[r2SCAN+rVV10] NpSe4Cl6 (P-1): distance to the convex hull = 0.0 meV/atom, atomisation energy per atom = 3.28 eV/atom, density = 3.97 g/cm^3, formation energy with SOC = -1.129 eV/atom
[r²SCAN] TaRuSi (P-62m): Im ε_inter at ħω = 3 eV = 19, Im ε_inter at ħω = 5 eV = 9.4
[r²SCAN] Cr2AsSe (P-6m2): mean atomic volume = 18.0 A^3/atom
[r²SCAN] Pt3Cu4Au (I4/mmm): ħω_p = 5.08 eV, rms band velocity at the Fermi level = 6.08 ×10⁵ m/s, product of electrical resistivity ρ and carrier mean free path λ = 12.9 ×10⁻¹⁶ Ω m², ωp,min = 4.72 eV, largest principal plasma frequency = 5.25 eV, product of bulk resistivity and mean free path (ρ0λ) along the optimal axis = 11.9 ×10⁻¹⁶ Ω m²
[r²SCAN] Lu6UO12 (R-3): formation energy per atom = -3.80 eV/atom
[r2SCAN+rVV10] Ca4AuBiO (I4mm): Au 5d orbital occupancy per atom = 9.9, centre of gravity of the occupied Au 5d states with respect to the Fermi energy = -4.84 eV, Bi 6s orbital occupancy per atom = 1.8, centre of gravity of the occupied Bi 6s states with respect to the Fermi energy = -10.94 eV, Bi 6p orbital occupancy per atom = 4.9, centre of gravity of the occupied Bi 6p states with respect to the Fermi energy = -2.34 eV
[r2SCAN+rVV10] Cs4K3BaCl8 (R-3m): electric field gradient Vzz at K = 0.80 ×10²¹ V/m², potassium electric field gradient (EFG) asymmetry parameter = 0.46, magnitude of the K quadrupole coupling constant = 1.16 MHz, max. NQR freq. (K) = 0.603 MHz, electric field gradient Vzz at Ba = 3.85 ×10²¹ V/m², barium electric field gradient (EFG) asymmetry parameter = 0.00
[r2SCAN+rVV10] PrSBr (P21/c): hole effective mass along [001] = 0.40 m_0, hole effective mass along the b axis = 5.1 m_0, effective hole mass mh along the reciprocal axis a* = 30 m_0
[r²SCAN] Ca4MgAg (P4/mmm): Im ε_inter at ħω = 3 eV = 3.1, Im ε_inter at ħω = 5 eV = 2.8
[r²SCAN] CuZn3O(PO4)2 (C2/m) (remark: elastically unstable): elastic tensor component C44 = 2.4 GPa, elastic tensor component C55 = 39.9 GPa, elastic tensor component C66 = -18.3 GPa, elastic tensor component C15 = 3.9 GPa, elastic tensor component C25 = -1.9 GPa, elastic tensor component C35 = -3.6 GPa
[r²SCAN] TiNi14Al (P4/mmm): total magnetic moment per atom = 0.45 μB/atom
[r²SCAN] WPd6Cu (P4/mmm): shear modulus = 80.4 GPa, tensile modulus = 213 GPa, Poisson's ratio σ = 0.32, density = 12.7 g/cm^3, hydrostatic bulk modulus = 201 GPa, elastic anisotropy index Aᵁ = 0.66
[r²SCAN] YScMg (I4mm): elastic tensor component C11 = 75.9 GPa, elastic tensor component C12 = 23.5 GPa, elastic tensor component C13 = 42.1 GPa, elastic tensor component C33 = 51.6 GPa, elastic tensor component C44 = 49.7 GPa, elastic tensor component C66 = 28.2 GPa
[r²SCAN] Na4MnGe2Se6 (C2): magnitude of the Ge quadrupole coupling constant = 26.7 MHz, max. NQR freq. (Ge) = 4.46 MHz
[r²SCAN] Zr4CuGe (I422): ρλ along the worst axis = 17.3 ×10⁻¹⁶ Ω m²
[r2SCAN+U] NaMoO(PO4) (C2/c): electron mass parallel to the c-axis = 0.21 m_0
[r²SCAN] erbium disilicate (C2/m): energy offset between the first and second valence bands = 0.07 eV
[r²SCAN] SrAlSi5O2N7 (P1): elastic tensor component C44 = 48.0 GPa, elastic tensor component C55 = 84.5 GPa, elastic tensor component C66 = 84.9 GPa, elastic tensor component C14 = 39.7 GPa, elastic tensor component C15 = -11.4 GPa, elastic tensor component C16 = 6.0 GPa
[r²SCAN] Ba3Ga2NbO9 (P-3m1) (remark: metallic, and in good metals electrons carry most of the heat): ratio of bulk modulus to shear modulus = 1.93, longitudinal wave speed cL = 6.36 km s⁻¹, transverse acoustic velocity = 3.52 km s⁻¹, vm = 3.93 km s⁻¹, characteristic Debye temperature Θ = 497 K, κph,min = 1.3 W/m-K
[r2SCAN+rVV10] Ba2Mg2Sb2O (P63/mmc), 121Sb Mössbauer spectrum: δIS (Sb, rel. to InSb) = 1.61 mm/s, Sb quadrupole coupling constant = 3.74 mm/s, electric field gradient Vzz at Sb = -8.53 ×10²¹ V/m², antimony electric field gradient (EFG) asymmetry parameter = 0.00
[r²SCAN] Hf3ZrCN3 (Pm-3m): Im ε_inter at ħω = 0.5 eV = 76, Im ε_inter at ħω = 0.75 eV = 19, Im ε_inter at ħω = 1 eV = 5.7, Im ε_inter at ħω = 1.25 eV = 2.9, Im ε_inter at ħω = 1.5 eV = 2.5, Im ε_inter at ħω = 2 eV = 2.2
[r²SCAN] MgZn6Ga2 (Immm): electric field gradient Vzz at Mg = 0.13 ×10²¹ V/m², magnesium electric field gradient (EFG) asymmetry parameter = 0.14, magnitude of the Mg quadrupole coupling constant = 0.609 MHz, max. NQR freq. (Mg) = 0.182 MHz, electric field gradient Vzz at Ga = 3.84 ×10²¹ V/m², gallium electric field gradient (EFG) asymmetry parameter = 0.94
[r²SCAN] Ba4ErRu3O12 (Cm) (remark: 4f levels left out; 4f moments left out): bandgap pressure coefficient αP = -2.3 meV/GPa, calculated volumetric deformation potential of the energy gap = 0.28 eV, calculated volume deformation potential of the minimum direct band gap = 0.28 eV, d(log moment)/d(log volume) = 0.71, hydrostatic bulk modulus = 121 GPa
[r2SCAN+rVV10] C24H24O18Yb2 (P-1): Yb 5d orbital occupancy per atom = 1.2, occupied Yb 5d band center relative to the valence band maximum = -4.17 eV, Yb 4f orbital occupancy per atom = 13, occupied Yb 4f band center relative to the valence band maximum = -1.55 eV, H 1s orbital occupancy per atom = 0.5, occupied H 1s band center relative to the valence band maximum = -5.97 eV